second reaction intermediate (IM2) in the aqueous-phase Si–Ge scission of the SiGe model cluster SiF3-GeH3 by HF, 3 further explicit waters, etchant at 1 mol/L, associative path; at this point: with the bond broken and a new group on the center | B3LYP-D4/C-PCM | Si(central)–Ge(leaving) bond length: 3.865 angstrom
solid Hf(C13H14)(OMe)(Me) (C13H14 has SMILES CC(C)(c1ccc[cH-]1)c1ccc[cH-]1), molecular crystal, space group P21/c, 4 formula units per primitive cell, hypothetical packing copied from the Zr analogue | PBE0-D4//rev-vdW-DF2 (remark: the same calculation in rev-vdW-DF2 missed its lab check on differences between like compounds; melting and decomposition are ignored; this method overstates metal-organics' vapor pressures, on average over tenfold) | log10 vapour pressure (Pa) at 25 °C: 1.1 | log10 vapour pressure (Pa) at 75 °C: 3.3 | log10 vapour pressure (Pa) at 125 °C: 5.0 | log10 vapour pressure (Pa) at 175 °C: 6.3 | sublimation point at 1 Torr: 320 K